Computed values

Rh₅FeTi₂B₂ [No. 127], neutral rhodium vacancy (4-fold site), 40-atom host supercell | GGA-PBEsol | density of states within about 0.4 eV of the Fermi energy: 0.706 states/eV per atom | highest spin moment of any atom: 3.101 μ_B
Ag₂RhSr₅ [No. 2], platinum atom occupying a rhodium lattice site, on 1 of 4 sublattice sites | HSE | density of states within about 0.4 eV of the Fermi energy: 0.527 states/eV per atom
diplatinum silicide [No. 157], scandium atom occupying a platinum lattice site (11-fold site), on 1 of 18 sublattice sites | r²SCAN | density of states within about 0.4 eV of the Fermi energy: 0.202 states/eV per atom
TaCo₂LaBa₂O₈ [No. 123] | vdW-DF2 | density of states within about 0.4 eV of the Fermi energy: 0.421 states/eV per atom | electron spin polarization in an energy window around EF: -60.17 % | highest spin moment of any atom: 1.742 μ_B
AgRhTe₄ [No. 10], copper atom occupying a silver lattice site, on 1 of 4 sublattice sites | HISS | density of states within about 0.4 eV of the Fermi energy: 0.229 states/eV per atom
V13W3 [Amm2] | GGA-PBEsol | density of states within about 0.4 eV of the Fermi energy: 1.379 states/eV per atom
HfNi4Al3 [P4/mmm], Cd substituting for Al (site 3 of 3), 1 in 12 | HSE | density of states within about 0.4 eV of the Fermi energy: 0.379 states/eV per atom
Co₂CaSiGe [No. 107], arsenic atom occupying a silicon lattice site, on 1 of 5 sublattice sites | GGA-PBEsol | density of states within about 0.4 eV of the Fermi energy: 0.547 states/eV per atom